DFT results

intermetallic WGaSn (space group P4/nmm, no. 129) by r2SCAN → D_calc 11.44 g/cm³, E_coh per atom 4.40 eV per atom, density of states at the Fermi level 0.526 per eV per atom